* Co4N (space group Pm-3m), -2% uniaxial strain along [001]: SevenNet-l3i5 (machine-learned potential) strain energy 1.758 meV atom⁻¹, stress along the uniaxial loading direction (positive for tension) -2.768 GPa
* ZrO$_2$ (zirconium dioxide) (space group Pca2$_1$), [010]–[100] shear strain: +4.5%: DFT (r2SCAN) strain energy 8.785 meV atom⁻¹, shear stress component 5.412 GPa
* MoGa$_2$ intermetallic (space group P6$_2$22), -1.5% biaxial strain parallel to (0001): PET-OMat-S (machine-learned potential) strain energy 6.921 meV atom⁻¹, average in-plane stress (σ$_{xx}$ + σ$_{yy}$)/2 (tensile > 0) -4.136 GPa
* Li$_6$UO$_6$ (hexalithium uranate) (space group R$\bar{3}$m), ε_[1$\bar{1}$00] = +3%, uniaxial: DFT-PBEsol strain energy 3.255 meV atom⁻¹, stress along the uniaxial loading direction (positive for tension) 3.152 GPa
* Co$_2$B (dicobalt boride) (space group I4/mcm), ε_[110] = -0.5%, uniaxial: PET-OMat-S (machine-learned potential) strain energy 0.243 meV atom⁻¹, stress along the uniaxial loading direction (positive for tension) -1.702 GPa
* yttrium scandium oxide YScO$_4$ (space group Cm), +0.5% biaxial strain parallel to (001): SevenNet-0 (machine-learned potential) strain energy 0.374 meV atom⁻¹, average in-plane stress (σ$_{xx}$ + σ$_{yy}$)/2 (tensile > 0) 0.986 GPa
* scandium sulfide Sc$_4$S$_3$ (space group Cmmm), [010]–[100] shear strain: +1.12%: PET-MAD-S 1.6 (machine-learned potential) strain energy 0.396 meV atom⁻¹, shear stress component 0.572 GPa
* Sc$_5$CuSe$_6$S$_2$ (space group R3m), +1% biaxial strain parallel to (0001): CHGNet 0.3.0+D3(BJ) (machine-learned potential) strain energy 0.760 meV atom⁻¹, average in-plane stress (σ$_{xx}$ + σ$_{yy}$)/2 (tensile > 0) 0.522 GPa